Formula  Space group  Case  Method  Remark  Result  observed
Ag2CdSiTe4(0 1 0)  Pmn21  -  r2SCAN  -  ionization potential (IP) 5.02 eV  -
LiGaSn2N4(1 1 1)  I-42m  -  r2SCAN  may be polar  γ_surf 2.04 J m⁻²  -
bct Sn  I4/mmm  -  r2SCAN+rVV10  -  formation energy 0.18 eV per atom  formation enthalpy = -0.5 kcal/mol (II)
ordered In0.25Al0.75As(1 0 2)  I-42m  -  r2SCAN  -  γ_surf 0.78 J m⁻²  -
ScRuGe  P-62m  element: Ge  r2SCAN, harmonic  -  minimum optical phonon frequency at q = 0 (r2SCAN, imaginary given as negative) 122 1/cm; highest Γ-point phonon frequency without LO-TO splitting (r2SCAN) 316 1/cm; ω_min at cell-doubling q-points (r2SCAN, negative if imaginary) 81 1/cm; softest unstable phonon frequency calculated with the r2SCAN functional (negative, or 0 if there is none) 0 1/cm; max. phonon freq. (r2SCAN) 322 1/cm; first moment of the normalized r2SCAN phonon density of states 198 1/cm  -
YInTe2  R-3m  -  HSE06, on the structure from r2SCAN+rVV10, of the electrons alone, at long wavelengths  -  birefringence Δn calculated with HSE06 0.241; n_HSE06 3.160  -
LiAgTiO3  C2/m  gap: HSE06, wavelength: 589, thickness: 500  an independent-particle absorption spectrum (r2SCAN, shifted to HSE06's gap)  -  theoretical absorption onset relative to the band gap 0.06 eV; n at 589 nm 2.46; Δn at 589 nm 0.080  -
Ti4NbC3N2  C2/m  -  linear response in r2SCAN  -  λ 0.53  -